Simulation summary

When Zn4O(AsO4)2 [P21/c, No. 14] is calculated with DFT-r2SCAN, the density is 5.15 g/cm³, the energy above competing phases is 0 meV/atom and the cohesive energy is 4.02 eV/atom.
We ran DFT-r2SCAN on SrCaSn [Pnma] (no spin) and found that its density is 3.99 g/cm³, its cohesive energy is 3.09 eV/atom and its states at Fermi level is 0.025 per eV per atom.
When ytterbium iron garnet (Yb3Fe5O12) is calculated with DFT-r2SCAN, the density is 7.15 g/cm³, the energy above competing phases is -10 meV/atom and the cohesive energy is 5.56 eV/atom. Measurements on it find a density of 7.06 g/cm³ (garnet, X-ray density).
When MgB2C2 [Cmce] is calculated with DFT-r2SCAN, the density is 2.44 g/cm³, the energy above competing phases is -117 meV/atom and the cohesive energy is 6.09 eV/atom.
When Ga2GeO5 [P-1, No. 2] is calculated with r2SCAN+rVV10, the density is 5.80 g/cm³, the energy above competing phases is 18 meV/atom and the cohesive energy is 5.08 eV/atom. In experiments on Ga2GeO5 (Pnnm), the density is 4.98 g/cm³.
We ran r2SCAN+rVV10 on RuMo2Se4 [P-1, No. 2] and found that its density is 6.81 g/cm³, its energy above competing phases is -14 meV/atom and its cohesive energy is 4.87 eV/atom.
When KInO [C2/m, No. 12] is calculated with optB86b-vdW, the density is 4.19 g/cm³ and the energy above competing phases is 17 meV/atom.
We ran DFT-r2SCAN on MoNiB2 [Pnma] and found that its density is 8.05 g/cm³, its energy above competing phases is -3 meV/atom, its cohesive energy is 6.08 eV/atom and its states at Fermi level is 0.28 per eV per atom.
When TiTaSe4 [P2/m, No. 10] is calculated with optB86b-vdW, the density is 6.93 g/cm³, the energy above competing phases is 1 meV/atom and the states at Fermi level is 0.42 per eV per atom.
When Rh2Al9 [P21/c, No. 14] is calculated with DFT-r2SCAN, the density is 4.25 g/cm³, the energy above competing phases is -5 meV/atom, the cohesive energy is 4.45 eV/atom and the states at Fermi level is 0.20 per eV per atom.
We ran r2SCAN+rVV10 on BaYTl2 [P4/mmm, No. 123] and found that its density is 8.36 g/cm³, its energy above competing phases is 12 meV/atom, its cohesive energy is 3.34 eV/atom and its states at Fermi level is 0.62 per eV per atom.
When MgZr [P4/mmm, No. 123] is calculated with DFT-r2SCAN, the density is 4.27 g/cm³, the energy above competing phases is 98 meV/atom, the cohesive energy is 3.63 eV/atom and the states at Fermi level is 0.69 per eV per atom.